[BLYP] MoZn2Ga (P4/mmm): lowest optical phonon at the zone centre (negative if imaginary) = 119.7 cm⁻¹
[PET-OMAD-S (machine-learned potential)] CdHgSe4Zn2 (#156), [11-20]–[1-100] shear strain: +6.75%: lowest optical phonon at the zone centre (negative if imaginary) = 20.19 cm⁻¹
[r²SCAN] Sr3AlO (Pm-3m), on the lattice of Sr3InO: lowest optical phonon at the zone centre (negative if imaginary) = 83.31 cm⁻¹
[GGA-PBEsol] Pb2Se3TeZn2 (#160), in the Cd2Zn2Se3Te lattice: lowest optical phonon at the zone centre (negative if imaginary) = -43.57 cm⁻¹
[r²SCAN] Sr2Mn2OS2F2 (I4/mmm): lowest optical phonon at the zone centre (negative if imaginary) = 62.80 cm⁻¹
[PET-OMat-S (machine-learned potential)] FeV4W (#65): lowest optical phonon at the zone centre (negative if imaginary) = 177.3 cm⁻¹
[GGA-PBEsol] Ba2NbO6Rh (#225): lowest optical phonon at the zone centre (negative if imaginary) = 120.7 cm⁻¹, mean lattice thermal conductivity at 300 K = 9.371 W/(m K), mean lattice thermal conductivity at 300 K with a single isotope of each element = 9.405 W/(m K)
[PET-OMat-S (machine-learned potential)] AlGaLu3N5 (#107): lowest optical phonon at the zone centre (negative if imaginary) = -233.1 cm⁻¹
[r²SCAN] Al2As4Ca3 (#15), +2.4% biaxial strain parallel to (010), zero out-of-plane strain: lowest optical phonon at the zone centre (negative if imaginary) = 52.67 cm⁻¹
[r²SCAN+rVV10] ClTeTl3 (#12): lowest optical phonon at the zone centre (negative if imaginary) = 14.05 cm⁻¹
[PET-OMat-S (machine-learned potential)] AsB5N2P2 (#119), P = 5 GPa: lowest optical phonon at the zone centre (negative if imaginary) = 168.5 cm⁻¹
[HSE] Cu4PdSb (#216): lowest optical phonon at the zone centre (negative if imaginary) = 36.15 cm⁻¹
[GGA-PBEsol] Sn4SiGe5 (R3m), at 1 GPa: lowest optical phonon at the zone centre (negative if imaginary) = 27.40 cm⁻¹
[HSE] Hf2InMo (#123): lowest optical phonon at the zone centre (negative if imaginary) = 86.13 cm⁻¹
[GGA-PBEsol] OsSi4P4 (P1), +3% uniaxial strain along [010], other dimensions held: lowest optical phonon at the zone centre (negative if imaginary) = 173.7 cm⁻¹, mean electronic relative permittivity = 15.26, long-wavelength refractive index (mean over directions) = 3.907
[r²SCAN] AlGa2Zr (#123), in the ZrZnGa2 lattice (remark: doubtful): lowest optical phonon at the zone centre (negative if imaginary) = 124.7 cm⁻¹